Relaxed structures from a DFT study of interstitial Zr at the 90° Shockley partial in Si (Fd-3m)

They can include metastable forms and reference structures, such as a clean host or a free molecule. Learned potentials proposed many of the starting structures, and made any amorphous part.

The defect in the dipole's cell (Si576Zr, charge +1, net moment 1 μB), relaxed in r2SCAN:
577
Lattice="18.8433 -18.9121 -0.0004 21.0148 18.9121 -0.0003 0 0 15.3992" pbc="T T T"
Si 16.455 -12.994 0.039
Si 23.088 -12.988 0.045
Si 18.676 -12.206 0.037
Si 25.259 -12.152 0.042
Si 11.927 -9.85 0.024
Si 18.637 -9.846 -0.001
Si 25.228 -9.818 -0.002
Si 7.478 -6.652 0.045
Si 9.709 -5.788 0.042
Si 31.793 -2.878 0.014
Si 32.93 6.659 0.023
Si 26.251 9.061 0.001
Si 28.49 9.862 0.024
Si 15.17 12.183 0.024
Si 21.763 12.207 0.029
Si 17.361 12.972 0.017
Si 23.977 12.997 0.041
Si 17.283 15.316 0.047
Si 21.017 -16.152 0.093
Si 16.612 -15.354 0.085
Si 9.702 -3.372 0.065
Si 5.08 -2.747 0.099
Si 38.095 -0.419 0.128
Si 35.401 2.779 0.069
Si 8.65 2.901 0.13
Si 4.349 3.572 0.098
Si 23.886 15.356 0.078
Si 19.458 16.13 0.069
Si 2.501 0.404 0.176
Si 35.88 0.375 0.172
Si 4.755 -0.391 0.252
Zr 33.229 0.989 0.433
Si 9.098 0.623 0.529
Si 11.364 0.631 1.427
Si 28.949 -0.467 1.721
Si 15.741 -0.397 1.701
Si 19.888 -3.55 1.845
Si 13.151 -3.475 1.826
Si 15.45 -2.743 1.827
Si 22.121 -2.741 1.847
Si 22.359 -0.386 1.805
Si 18 0.394 1.772
Si 24.597 0.415 1.787
Si 18.278 2.744 1.827
Si 11.777 2.914 1.788
Si 20.513 3.549 1.845
Si 13.991 3.599 1.81
Si 14.053 5.938 1.849
Si 15.271 -9.876 1.922
Si 21.952 -9.838 1.924
Si 28.525 -9.787 1.876
Si 17.509 -9.08 1.918
Si 24.149 -9.025 1.919
Si 30.746 -6.779 1.879
Si 17.547 -6.71 1.88
Si 24.172 -6.678 1.887
Si 13.085 -5.858 1.878
Si 19.781 -5.912 1.879
Si 26.38 -5.896 1.871
Si 32.908 -5.917 1.935
Si 26.461 -3.548 1.852
Si 28.686 -2.83 1.857
Si 24.939 2.756 1.857
Si 27.236 3.502 1.867
Si 34.045 5.821 1.948
Si 20.626 5.908 1.876
Si 27.316 5.876 1.898
Si 29.579 6.627 1.942
Si 16.257 6.707 1.869
Si 22.858 6.702 1.888
Si 9.69 6.807 1.867
Si 29.604 9.034 1.948
Si 16.281 9.052 1.903
Si 22.898 9.063 1.919
Si 11.911 9.816 1.876
Si 18.481 9.848 1.914
Si 25.129 9.85 1.931
Si 18.451 12.2 1.95
Si 17.715 -16.155 2.027
Si 19.908 -15.347 2.011
Si 19.792 -12.992 1.968
Si 15.28 -12.265 1.956
Si 21.99 -12.193 1.964
Si 10.81 -9.03 1.95
Si 10.829 -6.623 1.955
Si 6.323 -5.885 1.975
Si 32.869 -3.559 1.978
Si 6.256 -3.513 2.012
Si 35.057 -2.801 1.975
Si 8.475 -2.648 2.025
Si 31.656 2.691 1.994
Si 5.446 2.771 2.033
Si 34.084 3.401 2.016
Si 7.573 3.667 2.042
Si 7.512 5.999 1.972
Si 25.112 12.219 1.961
Si 20.649 12.993 1.959
Si 20.556 15.347 2.003
Si 22.75 16.146 2.011
Si 34.659 -0.496 2.073
Si 1.439 -0.406 2.096
Si 31.222 0.27 2.144
Si 39.047 0.402 2.098
Si 5.821 0.425 2.2
Si 8.098 -0.31 2.387
Si 12.377 -0.304 3.423
Si 27.846 0.34 3.639
Si 14.669 0.406 3.602
Si 12.03 -2.647 3.742
Si 19.061 -0.402 3.713
Si 25.613 -0.401 3.713
Si 21.307 0.41 3.737
Si 14.995 2.75 3.727
Si 10.776 3.763 3.738
Si 18.631 -9.852 3.847
Si 25.227 -9.821 3.846
Si 14.162 -9.063 3.843
Si 20.847 -9.055 3.842
Si 27.423 -9.044 3.803
Si 14.196 -6.677 3.806
Si 20.875 -6.698 3.808
Si 27.423 -6.725 3.794
Si 29.642 -6.052 3.791
Si 16.449 -5.91 3.8
Si 23.088 -5.894 3.806
Si 29.653 -3.747 3.78
Si 16.548 -3.545 3.759
Si 23.183 -3.54 3.775
Si 18.808 -2.755 3.767
Si 25.4 -2.752 3.768
Si 28.296 2.671 3.816
Si 21.591 2.76 3.773
Si 17.216 3.539 3.755
Si 23.848 3.556 3.786
Si 17.321 5.896 3.789
Si 23.959 5.917 3.814
Si 10.781 6.069 3.78
Si 13 6.743 3.779
Si 19.536 6.696 3.804
Si 26.211 6.687 3.829
Si 13.003 9.063 3.8
Si 19.573 9.054 3.835
Si 21.788 9.847 3.848
Si 15.194 9.854 3.822
Si 21.019 -16.153 3.943
Si 16.535 -15.366 3.919
Si 16.444 -13.007 3.885
Si 23.087 -12.989 3.894
Si 18.662 -12.212 3.882
Si 25.259 -12.154 3.89
Si 11.925 -9.867 3.867
Si 7.479 -6.655 3.893
Si 9.709 -5.789 3.891
Si 9.703 -3.372 3.914
Si 31.772 -2.852 3.94
Si 5.08 -2.748 3.948
Si 35.335 2.711 3.937
Si 4.35 3.571 3.947
Si 30.683 5.81 3.895
Si 32.929 6.635 3.886
Si 26.251 9.064 3.855
Si 28.491 9.859 3.875
Si 15.161 12.195 3.852
Si 21.763 12.206 3.881
Si 17.347 12.991 3.878
Si 23.977 12.996 3.891
Si 17.264 15.338 3.925
Si 23.887 15.355 3.93
Si 19.436 16.151 3.928
Si 37.934 -0.411 3.999
Si 2.506 0.404 4.024
Si 35.653 0.359 4.016
Si 8.651 2.901 3.979
Si 30.621 3.4 3.977
Si 4.759 -0.392 4.099
Si 31.183 -0.608 4.369
Si 9.1 0.623 4.378
Si 11.365 0.632 5.276
Si 28.989 -0.64 5.402
Si 15.74 -0.397 5.556
Si 17.998 0.394 5.632
Si 11.776 2.914 5.638
Si 28.521 -9.791 5.726
Si 30.738 -6.782 5.723
Si 17.557 -6.695 5.731
Si 24.154 -6.701 5.735
Si 13.087 -5.859 5.727
Si 19.789 -5.903 5.73
Si 26.358 -5.936 5.718
Si 26.407 -3.604 5.696
Si 13.152 -3.476 5.675
Si 19.894 -3.544 5.698
Si 28.616 -2.927 5.682
Si 15.45 -2.744 5.678
Si 22.128 -2.739 5.701
Si 22.37 -0.386 5.667
Si 24.612 0.415 5.659
Si 18.278 2.744 5.68
Si 24.932 2.759 5.717
Si 20.512 3.55 5.701
Si 27.222 3.508 5.744
Si 13.99 3.599 5.66
Si 14.052 5.938 5.7
Si 20.625 5.908 5.728
Si 16.256 6.71 5.713
Si 22.857 6.702 5.743
Si 9.688 6.805 5.716
Si 16.279 9.056 5.742
Si 11.905 9.814 5.723
Si 17.693 -16.151 5.848
Si 13.09 -13.022 5.813
Si 19.784 -12.997 5.812
Si 15.315 -12.213 5.804
Si 21.982 -12.201 5.811
Si 15.293 -9.843 5.773
Si 21.943 -9.848 5.772
Si 17.525 -9.058 5.767
Si 10.813 -9.034 5.797
Si 24.138 -9.042 5.767
Si 10.831 -6.626 5.802
Si 32.915 -5.972 5.791
Si 6.324 -5.885 5.823
Si 32.863 -3.638 5.842
Si 34.998 -2.767 5.85
Si 34.174 3.52 5.847
Si 27.315 5.881 5.758
Si 7.511 5.998 5.822
Si 29.575 6.643 5.813
Si 29.603 9.043 5.804
Si 22.898 9.063 5.771
Si 18.479 9.849 5.762
Si 25.129 9.85 5.784
Si 18.449 12.2 5.796
Si 25.113 12.219 5.812
Si 20.646 12.998 5.806
Si 20.554 15.353 5.844
Si 19.891 -15.352 5.852
Si 6.257 -3.513 5.86
Si 8.476 -2.648 5.874
Si 1.427 -0.403 5.929
Si 39.032 0.404 5.903
Si 31.95 2.667 5.863
Si 5.447 2.771 5.882
Si 7.573 3.667 5.891
Si 22.748 16.15 5.856
Si 34.609 -0.425 5.984
Si 5.824 0.425 6.046
Si 32.326 0.333 6.146
Si 8.1 -0.31 6.236
Si 12.375 -0.304 7.273
Si 28.045 0.307 7.409
Si 25.747 -0.396 7.528
Si 14.665 0.406 7.453
Si 27.424 -6.726 7.645
Si 29.644 -6.051 7.642
Si 29.648 -3.748 7.62
Si 16.552 -3.54 7.611
Si 23.2 -3.53 7.629
Si 18.813 -2.752 7.62
Si 25.422 -2.741 7.617
Si 12.03 -2.647 7.591
Si 19.072 -0.4 7.57
Si 21.324 0.408 7.599
Si 28.385 2.658 7.629
Si 14.993 2.751 7.578
Si 21.593 2.759 7.628
Si 17.213 3.542 7.604
Si 23.85 3.553 7.647
Si 10.775 3.763 7.589
Si 17.318 5.9 7.636
Si 10.779 6.069 7.63
Si 12.998 6.746 7.63
Si 16.461 -12.988 7.733
Si 23.085 -12.989 7.742
Si 18.676 -12.2 7.732
Si 25.257 -12.154 7.74
Si 11.932 -9.849 7.722
Si 18.641 -9.841 7.697
Si 25.226 -9.821 7.697
Si 14.17 -9.049 7.694
Si 20.855 -9.047 7.693
Si 27.422 -9.045 7.655
Si 14.2 -6.668 7.657
Si 20.885 -6.689 7.659
Si 7.478 -6.649 7.744
Si 16.454 -5.903 7.651
Si 23.099 -5.886 7.657
Si 9.711 -5.79 7.74
Si 30.713 5.806 7.734
Si 23.96 5.914 7.668
Si 19.534 6.698 7.654
Si 26.212 6.685 7.686
Si 32.948 6.666 7.733
Si 13.001 9.067 7.651
Si 19.572 9.054 7.683
Si 26.252 9.063 7.708
Si 15.2 9.834 7.674
Si 21.786 9.85 7.696
Si 28.49 9.867 7.727
Si 15.175 12.166 7.705
Si 21.762 12.209 7.726
Si 17.35 12.995 7.722
Si 23.976 12.999 7.738
Si 21.013 -16.151 7.784
Si 16.562 -15.347 7.766
Si 9.704 -3.373 7.763
Si 31.783 -2.884 7.778
Si 5.081 -2.745 7.795
Si 37.978 -0.398 7.829
Si 35.368 2.755 7.774
Si 8.65 2.902 7.829
Si 30.717 3.393 7.751
Si 4.345 3.571 7.793
Si 17.263 15.346 7.761
Si 23.887 15.358 7.774
Si 19.438 16.156 7.77
Si 4.757 -0.39 7.941
Si 2.504 0.406 7.857
Si 35.728 0.403 7.86
Si 31.346 -0.603 8.145
Si 9.099 0.624 8.227
Si 11.363 0.632 9.126
Si 29.132 -0.599 9.262
Si 15.738 -0.396 9.405
Si 26.447 -3.569 9.547
Si 13.152 -3.473 9.526
Si 19.905 -3.538 9.549
Si 28.669 -2.884 9.531
Si 15.45 -2.742 9.529
Si 22.435 -0.386 9.508
Si 17.996 0.397 9.48
Si 24.712 0.4 9.492
Si 18.274 2.747 9.529
Si 11.775 2.914 9.488
Si 13.988 3.601 9.51
Si 20.508 3.551 9.55
Si 14.05 5.94 9.55
Si 15.301 -9.833 9.622
Si 21.952 -9.838 9.623
Si 28.52 -9.79 9.578
Si 17.532 -9.051 9.617
Si 10.815 -9.023 9.648
Si 24.148 -9.029 9.618
Si 30.737 -6.777 9.579
Si 17.564 -6.688 9.581
Si 24.171 -6.685 9.585
Si 32.927 -5.994 9.635
Si 13.088 -5.854 9.578
Si 19.797 -5.897 9.58
Si 26.377 -5.91 9.568
Si 22.143 -2.733 9.553
Si 24.972 2.749 9.556
Si 27.274 3.475 9.568
Si 20.623 5.908 9.576
Si 27.335 5.86 9.599
Si 29.588 6.644 9.642
Si 16.257 6.704 9.566
Si 22.853 6.704 9.59
Si 9.687 6.805 9.568
Si 16.283 9.047 9.596
Si 29.608 9.046 9.649
Si 22.896 9.066 9.618
Si 11.903 9.818 9.577
Si 18.48 9.849 9.61
Si 25.126 9.855 9.631
Si 18.452 12.201 9.64
Si 17.711 -16.141 9.694
Si 19.905 -15.343 9.703
Si 13.102 -13.007 9.659
Si 19.795 -12.988 9.662
Si 15.328 -12.202 9.652
Si 21.991 -12.192 9.662
Si 10.831 -6.619 9.655
Si 6.322 -5.879 9.672
Si 32.884 -3.669 9.669
Si 6.256 -3.509 9.708
Si 35.011 -2.767 9.689
Si 8.476 -2.648 9.723
Si 39.065 0.415 9.737
Si 31.975 2.67 9.686
Si 5.443 2.771 9.73
Si 34.193 3.536 9.685
Si 7.57 3.666 9.741
Si 7.509 5.998 9.672
Si 25.112 12.223 9.659
Si 20.649 12.997 9.654
Si 20.557 15.352 9.685
Si 22.751 16.151 9.703
Si 1.447 -0.4 9.773
Si 34.704 -0.411 9.81
Si 32.455 0.34 9.924
Si 5.821 0.425 9.893
Si 8.098 -0.309 10.084
Si 12.372 -0.303 11.123
Si 14.663 0.407 11.301
Si 12.028 -2.646 11.442
Si 19.083 -0.398 11.407
Si 25.82 -0.386 11.403
Si 28.175 0.279 11.353
Si 21.341 0.407 11.425
Si 14.992 2.751 11.428
Si 10.773 3.763 11.438
Si 18.646 -9.835 11.547
Si 25.229 -9.816 11.548
Si 14.174 -9.046 11.544
Si 20.861 -9.042 11.543
Si 27.425 -9.037 11.506
Si 14.202 -6.665 11.508
Si 20.892 -6.683 11.509
Si 27.428 -6.715 11.498
Si 29.645 -6.031 11.498
Si 16.456 -5.901 11.501
Si 23.108 -5.878 11.507
Si 29.661 -3.722 11.485
Si 16.554 -3.538 11.46
Si 23.219 -3.522 11.479
Si 18.815 -2.75 11.467
Si 25.444 -2.723 11.469
Si 28.401 2.648 11.489
Si 21.6 2.759 11.467
Si 17.212 3.543 11.456
Si 23.858 3.55 11.475
Si 17.318 5.9 11.491
Si 23.962 5.912 11.508
Si 10.779 6.068 11.48
Si 12.997 6.747 11.48
Si 19.534 6.697 11.503
Si 26.214 6.684 11.517
Si 13.001 9.068 11.502
Si 19.573 9.053 11.531
Si 26.252 9.063 11.549
Si 15.203 9.83 11.527
Si 21.786 9.849 11.546
Si 21.018 -16.149 11.636
Si 16.579 -15.336 11.614
Si 16.47 -12.979 11.581
Si 23.088 -12.986 11.594
Si 18.684 -12.194 11.582
Si 25.26 -12.15 11.591
Si 11.935 -9.842 11.573
Si 7.476 -6.645 11.591
Si 9.709 -5.786 11.591
Si 9.702 -3.37 11.614
Si 31.82 -2.915 11.599
Si 5.082 -2.746 11.646
Si 35.388 2.767 11.612
Si 30.718 3.417 11.555
Si 4.349 3.573 11.646
Si 30.718 5.825 11.57
Si 32.954 6.673 11.576
Si 28.488 9.872 11.569
Si 15.18 12.161 11.557
Si 21.764 12.208 11.574
Si 17.356 12.988 11.57
Si 23.977 12.999 11.588
Si 17.273 15.34 11.598
Si 23.889 15.357 11.622
Si 19.448 16.152 11.614
Si 38.029 -0.398 11.666
Si 2.512 0.408 11.707
Si 35.805 0.427 11.686
Si 8.648 2.901 11.679
Si 31.366 -0.631 11.779
Si 4.762 -0.39 11.793
Si 9.094 0.623 12.078
Si 11.36 0.631 12.977
Si 15.74 -0.396 13.249
Si 29.212 -0.576 13.337
Si 22.418 -0.385 13.347
Si 18 0.396 13.319
Si 24.683 0.406 13.319
Si 11.774 2.914 13.338
Si 28.522 -9.787 13.427
Si 30.737 -6.768 13.431
Si 17.563 -6.689 13.431
Si 24.175 -6.678 13.437
Si 13.087 -5.856 13.428
Si 19.797 -5.898 13.429
Si 26.382 -5.897 13.422
Si 26.458 -3.552 13.403
Si 13.151 -3.474 13.376
Si 19.905 -3.539 13.396
Si 28.684 -2.867 13.414
Si 15.449 -2.742 13.377
Si 22.143 -2.734 13.397
Si 32.581 0.36 13.406
Si 18.279 2.745 13.376
Si 24.954 2.753 13.396
Si 27.245 3.497 13.392
Si 13.988 3.599 13.36
Si 20.514 3.55 13.393
Si 14.051 5.938 13.399
Si 20.626 5.909 13.424
Si 27.322 5.874 13.436
Si 16.256 6.708 13.421
Si 22.858 6.701 13.436
Si 9.688 6.807 13.417
Si 11.905 9.824 13.427
Si 17.715 -16.147 13.54
Si 13.102 -12.991 13.511
Si 19.794 -12.988 13.515
Si 15.332 -12.204 13.502
Si 21.992 -12.191 13.514
Si 15.301 -9.834 13.474
Si 21.953 -9.836 13.474
Si 17.532 -9.052 13.467
Si 10.813 -9.025 13.498
Si 24.15 -9.024 13.469
Si 10.83 -6.62 13.505
Si 32.932 -5.994 13.487
Si 6.322 -5.883 13.524
Si 32.888 -3.669 13.516
Si 35.028 -2.792 13.536
Si 31.976 2.709 13.474
Si 34.203 3.549 13.52
Si 7.511 5.999 13.522
Si 29.573 6.659 13.472
Si 16.28 9.053 13.455
Si 22.898 9.064 13.467
Si 29.602 9.055 13.491
Si 18.482 9.843 13.459
Si 25.128 9.85 13.479
Si 18.456 12.192 13.487
Si 25.112 12.22 13.51
Si 20.652 12.993 13.504
Si 20.564 15.348 13.531
Si 19.909 -15.343 13.558
Si 6.254 -3.511 13.561
Si 8.474 -2.647 13.575
Si 1.465 -0.403 13.628
Si 34.815 -0.434 13.623
Si 39.088 0.415 13.584
Si 5.445 2.772 13.582
Si 7.572 3.667 13.592
Si 22.757 16.148 13.554
Si 5.816 0.425 13.749
Si 8.094 -0.309 13.937
Si 12.375 -0.303 14.972
Si 14.667 0.406 15.149
Si 31.158 -0.631 15.159
Si 27.959 0.332 15.161
Si 27.423 -6.719 15.348
Si 16.451 -5.906 15.35
Si 29.657 -3.741 15.349
Si 16.55 -3.542 15.308
Si 23.202 -3.53 15.33
Si 18.81 -2.753 15.313
Si 25.423 -2.731 15.323
Si 12.029 -2.646 15.292
Si 19.071 -0.401 15.251
Si 25.688 -0.383 15.271
Si 21.322 0.408 15.266
Si 28.324 2.673 15.322
Si 14.994 2.75 15.276
Si 21.596 2.759 15.317
Si 17.215 3.541 15.303
Si 23.855 3.551 15.325
Si 10.775 3.764 15.289
Si 17.321 5.898 15.34
Si 10.781 6.069 15.329
Si 12.999 6.746 15.328
Si 13.003 9.067 15.349
Si 14.166 -9.055 15.394
Si 20.854 -9.049 15.394
Si 27.423 -9.04 15.356
Si 14.198 -6.672 15.358
Si 20.884 -6.691 15.36
Si 29.641 -6.046 15.359
Si 23.098 -5.884 15.358
Si 30.646 3.421 15.37
Si 30.69 5.833 15.392
Si 23.961 5.913 15.358
Si 19.536 6.697 15.353
Si 26.214 6.683 15.369
Si 19.573 9.055 15.384
Si 15.198 9.846 15.385
Si 21.788 9.848 15.396
